First-principles data

clean Ir(111) surface, surface Ir atom (bonded to 9 Ir, and to C and Co of the adsorbate; level with the adsorbate-free surface's top heavy atom) beside intact adsorbed CoCp(CO)2, at a coverage of 0.98/nm² | r²SCAN+rVV10 (remark: partly dissociated, with a bond stretched by over 18%; at best metastable, as a reacted form is lower) | d_min(Ir–Ir) 2.67 angstrom | maximum bond distance r_max(Ir–Ir) 2.82 angstrom | iridium–carbon bond distance to the adsorbate 2.12 angstrom | iridium–cobalt bond distance to the adsorbate 2.50 angstrom